First-principles data

rev-vdW-DF2//r2SCAN+rVV10 predicts that the reaction O-H* + MoCl5 → O-MoCl4* + HCl at a full inhibitor layer of (dimethylamino)trimethylsilane (bound by SiMe3(NMe2) + H* → SiC3H9* + C2H7N; 2.5 per nm²) on α-cristobalite SiO2(101) with 4.9 single silanols per nm² (1.63 nm² cell) (remark: not checked against measurements) has a transition-state level, with the zero of energy at the separated reactants of 1.59 eV, an energy barrier with respect to the adsorbed state of 2.02 eV, a TS energy on the inhibited surface relative to that on the uninhibited surface, each at its best site of 2.41 eV, a reaction energy with the products still adsorbed, referenced to the separated reactants of 1.09 eV and a ΔE_rxn (separated reactants → separated products) of 0.66 eV.
transition-state theory on optB88-vdW//r2SCAN+rVV10 gives the reaction HfCl4 → HfCl3* + Cl* at a full inhibitor layer of phenylphosphonic acid (bound by PhPO3H2 → PC6H6O3* + ½ H2; 4.7 per nm²), less one molecule per cell, on bare Cu(111) surface (at a gas pressure of 10 Pa, in a 1.48 nm² simulation cell) (remark: not checked against measurements; from a constrained structure, not a true saddle; the inhibitors move aside, over an unknown barrier; the rate leaves out the wait in a deeper state, so may be far too fast; the top may be a constrained point on the way into the layer; with estimated vibrations) a log₁₀ of the net reaction rate per surface site (s⁻¹) at 150 °C, side reactions ignored of 2.0, a log₁₀ of the net reaction rate per surface site (s⁻¹) at 250 °C, side reactions ignored of 1.5 and a log₁₀ of the net reaction rate per surface site (s⁻¹) at 350 °C, side reactions ignored of 1.2.
ωB97M-V//r2SCAN+rVV10 predicts that the reaction Mo(NtBu)2(NMe2)* + H2 → MoH(NtBu)2* + HNMe2 on non-crystalline Ta2O5 with 4.7 OH groups per square nanometre and Mo(=NtBu)2(NMe2) grafted onto O by dimethylamine elimination between Mo(=NtBu)2(NMe2)2 and a surface O-H group (1.27 nm² supercell) (remark: not checked against measurements; one patch of a glass that a learned potential made; the reference surface relaxed to a lower form; the slab has a lower form) has an energy barrier with respect to the adsorbed state of 1.24 eV, a transition-state level, with the zero of energy at the separated reactants of 1.16 eV, a reaction energy with the products still adsorbed, referenced to the separated reactants of -0.68 eV, a ΔE_rxn (separated reactants → separated products) of 0.67 eV and a byproduct desorption energy, E_des of 1.34 eV.
transition-state theory on ωB97M-V//r2SCAN+rVV10 predicts that the reaction N-H* + HfCl4 → N-HfCl3* + HCl at a full inhibitor layer of (3-aminopropyl)triethoxysilane (bound by APTES → SiC9H22NO3* + H*; 1.7 per nm²) on amorphous Si3N4, surface groups: 4.3 NH2/nm² + 4.3 NH/nm² (at a gas pressure of 10 Pa, in a 1.16 nm² simulation cell) (remark: not checked against measurements; its edge-sharing tetrahedra may be unusually reactive; one patch of a glass that a learned potential made; other bonds change too; the reference layer relaxed to a lower form; the slab has a lower form; with estimated vibrations) has a log₁₀ of the net reaction rate per surface site (s⁻¹) at 150 °C, side reactions ignored of -5.1, a log₁₀ of the net reaction rate per surface site (s⁻¹) at 250 °C, side reactions ignored of -1.3 and a log₁₀ of the net reaction rate per surface site (s⁻¹) at 350 °C, side reactions ignored of 1.2.
transition-state theory on r2SCAN+rVV10 (no better than guessing on published processes) predicts that the initial uptake of bis(2,4-dimethylpentadienyl)ruthenium with no inhibitor on pair of bare Pt(111) and, as its reference, amorphous SiO2 with 4.1 OH/nm² (precursor gas at 10 Pa) (remark: this method missed its lab check on sticking probabilities; first steps on ideal surfaces, not a film's selectivity; one patch of a glass that a learned potential made; the slab has a lower form; this approach missed its lab check on selectivity; uptake on Pt(111) may be too high; uptake on SiO2 is rough) has a decadic logarithm of the uptake rate ratio r(Pt(111))/r(SiO2) at 150 °C of 9.6, a decadic logarithm of the uptake rate ratio r(Pt(111))/r(SiO2) at 250 °C of 7.8 and a decadic logarithm of the uptake rate ratio r(Pt(111))/r(SiO2) at 350 °C of 7.3.
r2SCAN+rVV10 gives an inhibitor layer of iodoethane (bound by EtI → C2H5* + I*) on bare Mo(110) (1.54 nm² cell, 0.7 molecules per nm²) a work function (WF) of 4.22 eV.
rev-vdW-DF2//r2SCAN+rVV10 gives Si3H8 adsorbed on adsorbate-free Ge(100) with p(2×2) dimer buckling (1.28 nm² supercell) (remark: this method missed its lab check on desorption) a molecular adsorption energy, E(surface + molecule) − E(surface) − E(molecule) of -0.59 eV.
transition-state theory on ωB97M-V//r2SCAN+rVV10 gives the reaction Ru(dmpd)2 → Ru(dmpd)* + dmpd* (Ru(dmpd)2 = bis(2,4-dimethylpentadienyl)ruthenium) on amorphous Al2O3 surface with an OH density of 7.2 nm⁻² (at a gas pressure of 10 Pa, in a 2.22 nm² simulation cell) (remark: r2SCAN+rVV10 missed its lab check on sticking probabilities; a higher saddle may lie on the way; an approximate top, which may be no true saddle; one patch of a glass that a learned potential made; other bonds change too; the product can fall back, so it assumes a further step that takes 1 s; the slab has a lower form; with estimated vibrations) a log₁₀ of the net reaction rate per surface site (s⁻¹) at 150 °C, side reactions ignored of -27.8, a log₁₀ of the net reaction rate per surface site (s⁻¹) at 250 °C, side reactions ignored of -25.3, a log₁₀ of the net reaction rate per surface site (s⁻¹) at 350 °C, side reactions ignored of -23.6 and a log₁₀ of the net reaction rate per surface site (s⁻¹) at 450 °C, side reactions ignored of -22.4.
transition-state theory on rev-vdW-DF2//r2SCAN+rVV10 predicts that the reaction Al(iBu)3 → Al(iBu)2* + iBu* (Al(iBu)3 = triisobutylaluminium) at a full inhibitor layer of aniline (bound by aniline → C6H6N* + ½ H2; 2.7 per nm²), less one molecule per cell, on bare W(110) surface (at a gas pressure of 10 Pa, in a 1.48 nm² simulation cell) (remark: not checked against measurements; from a constrained structure, not a true saddle; with estimated vibrations) has an Arrhenius activation energy at 250 °C, relative to the adsorbed state of 0.55 eV, a log k (base 10, k in s⁻¹) for the surface reaction from the adsorbed state at 250 °C of 6.4, a log10 kr (reverse reaction, kr in s⁻¹) at 250 °C of 6.1 and a base-10 logarithm of the per-site forward rate in s⁻¹ at 250 °C, assuming no reverse reaction of 4.2.
transition-state theory on optB88-vdW//r2SCAN+rVV10 predicts that MoCl5 adsorbed on a full inhibitor layer of ethanethiol (bound by EtSH → C2H5S* + ½ H2; 5.0 per nm²) on bare TiN(100) (1.78 nm² cell) (remark: not checked against measurements; its electronic state is in doubt; the adsorbed precursor is ionized, so this holds only at about one per cell; with estimated vibrations) has an Ea(molecular desorption, 400 °C) in the Arrhenius rate law of 0.83 eV, a log10(k_des/s⁻¹) for molecular desorption at 250 °C of 8.8, a log10(k_des/s⁻¹) for molecular desorption at 400 °C of 10.6 and a log10(k_des/s⁻¹) for molecular desorption at 550 °C of 11.7.
r2SCAN+rVV10 gives the reaction [C4H9S]* + MoCl5 → Cl* + [C4H9S]MoCl4 at a full inhibitor layer of butanethiol (bound by BuSH + OH* → C4H9S* + H2O; 3.8 per nm²) on disordered RuO2 adlayer on Ru(0001) with surface OH coverage of 3.8 per nm² (model of native RuOx on Ru) (1.57 nm² supercell) (remark: an unconfirmed saddle; one patch of a glass that a learned potential made) a Bader charge of the reacting Ru atom at the transition state of 1.66 e, a Bader charge of the reacting S atom at the transition state of -0.15 e, a Bader charge of the reacting Mo atom at the transition state of 1.97 e and a Bader charge of the reacting Cl atom at the transition state of -0.59 e.
transition-state theory on HSE06-D3(BJ)//r2SCAN+rVV10 gives the reaction [C4H10O3P]H* + Hf(NMe2)4 → [C4H10O3P]Hf(NMe2)3* + HNMe2 (Hf(NMe2)4 = tetrakis(dimethylamido)hafnium) at a full inhibitor layer of butylphosphonic acid (bound by BuPO3H2 + OH* → PC4H10O3* + H2O; 4.5 per nm²), less one molecule per cell, on hydroxylated ZrO2(-111) in the monoclinic phase, with 4.5 bridging OH/nm² (at a gas pressure of 10 Pa, in a 1.33 nm² simulation cell) (remark: not checked against measurements; a chelated product may be lower; the reference layer relaxed to a lower form; the top may be a constrained point on the way into the layer; with estimated vibrations) a log₁₀ of the net reaction rate per surface site (s⁻¹) at 150 °C, side reactions ignored of 3.1, a log₁₀ of the net reaction rate per surface site (s⁻¹) at 250 °C, side reactions ignored of 1.7 and a log₁₀ of the net reaction rate per surface site (s⁻¹) at 350 °C, side reactions ignored of 0.8.
transition-state theory on optB88-vdW//r2SCAN+rVV10 gives the reaction [C5H7O2]* + HfCl4 → Cl* + [C5H7O2]HfCl3* at a full inhibitor layer of acetylacetone (enol) (bound by Hacac + OH* → C5H7O2* + H2O; 3.3 per nm²) on amorphous HfO2 surface with an OH density of 6.7 nm⁻² (at a gas pressure of 10 Pa, in a 1.19 nm² simulation cell) (remark: not checked against measurements; from a constrained structure, not a true saddle; in the adsorbed product the ligand only bridges to the surface; one patch of a glass that a learned potential made; the product can fall back, so it assumes a further step that takes 1 s; the top may be a constrained point on the way into the layer; with estimated vibrations) a log₁₀ of the net reaction rate per surface site (s⁻¹) at 150 °C, side reactions ignored of 4.1, a log₁₀ of the net reaction rate per surface site (s⁻¹) at 250 °C, side reactions ignored of 3.4 and a log₁₀ of the net reaction rate per surface site (s⁻¹) at 350 °C, side reactions ignored of 0.7.
transition-state theory on r2SCAN+rVV10 gives the reaction [C11H26NSi]* + Hf(NMe2)4 → NMe2* + [C11H26NSi]Hf(NMe2)3* (Hf(NMe2)4 = tetrakis(dimethylamido)hafnium) at a full inhibitor layer of (dimethylamino)dimethyl(octyl)silane (bound by SiMe2(nOct)(NMe2) → SiC12H28N* + ½ H2; 1.9 per nm²), less one molecule per cell, on bare Ru(0001) surface (at a gas pressure of 10 Pa, in a 1.57 nm² simulation cell) (remark: not checked against measurements; from a constrained structure, not a true saddle; the reference layer relaxed to a lower form; with estimated vibrations) a log10 of the prefactor of the reaction from the adsorbed state in s⁻¹ at 250 °C of 8.6 and a log k (base 10, k in s⁻¹) for the surface reaction from the adsorbed state at 250 °C of -15.6.
transition-state theory on optB88-vdW//r2SCAN+rVV10 predicts that the reaction Ru(EtCp)(dmpd) → C14H19Ru* + H* (by C-H scission; Ru(EtCp)(dmpd) = (2,4-dimethylpentadienyl)(ethylcyclopentadienyl)ruthenium) on bare Co(0001) surface (at a gas pressure of 10 Pa, in a 0.84 nm² simulation cell) (remark: r2SCAN+rVV10 missed its lab check on sticking probabilities; a lower, reacted state exists; crowded by its periodic images; the saddle may be that of another motion) has an Arrhenius activation energy at 250 °C, relative to the adsorbed state of 0.51 eV, a log k (base 10, k in s⁻¹) for the surface reaction from the adsorbed state at 250 °C of 8.0, a log10 kr (reverse reaction, kr in s⁻¹) at 250 °C of 2.2 and a lg of the reactive collision probability at the surface at 250 °C of 0.0.
transition-state theory on rev-vdW-DF2//r2SCAN+rVV10 gives bis(ethylcyclopentadienyl)ruthenium adsorbed on a full inhibitor layer of aniline (bound by aniline → C6H6N* + H*; 2.7 per nm²) on bare NiSi(010), in the setting Pnma, whose b is the shortest axis (1.13 nm² cell, gas at 10 Pa) (remark: not checked against measurements; the slab has a lower form; with estimated vibrations) a log10 of the equilibrium site occupancy (fraction of sites) by the intact molecule at 250 °C, neglecting reactions of -6.5.